Simulation summary

r2SCAN meta-GGA run on rhombohedral Sc2MgMn2Ni2Cu2Sb5 (No. 160) finished: volume = 19.7 Å³ per atom